Calculations on gaseous CF3CF=CHF (name: (Z)-1,2,3,3,3-pentafluoropropene) with binary-encounter-Bethe (BEB) theory on Hartree-Fock orbitals with an ωB97M-V threshold (remark: not checked against measurements) yield an E(σ<sub>max</sub>) for electron-impact ionization of 118 eV. With binary-encounter-Bethe (BEB) theory on Hartree-Fock orbitals with an ωB97M-V threshold, we obtain for gaseous CCl2 (name: dichloromethylene) (remark: not checked against measurements) an E(σ<sub>max</sub>) for electron-impact ionization of 73 eV. Calculations on gaseous Si2H3 (name: disilenyl radical) with binary-encounter-Bethe (BEB) theory on Hartree-Fock orbitals with an ωB97M-V threshold (remark: not checked against measurements) yield an E(σ<sub>max</sub>) for electron-impact ionization of 51 eV. With binary-encounter-Bethe (BEB) theory on Hartree-Fock orbitals with an ωB97M-V threshold, we obtain for gaseous OiPr (name: isopropoxyl radical) (remark: not checked against measurements) an E(σ<sub>max</sub>) for electron-impact ionization of 84 eV.